[r2SCAN] FeCo2Ni3Pt3 (Pmmm): largest atomic moment = 3.45 μB, magnetisation = 1.14 T, size of the spin polarisation at Fermi level = 55 %, lead of parallel spins over the best other order = 11 meV per magnetic atom
[r2SCAN] Nb12RhGe3 (211) (Fm-3, no. 202): surface energy = 2.15 J/m2
[isotropic Eliashberg theory in r2SCAN] Zr6N5 (R-3m, no. 166): superconducting temperature by isotropic Eliashberg theory = 4.8 K
[r2SCAN] BaRu2Si2 (Fddd, no. 70): bulk modulus = 116 GPa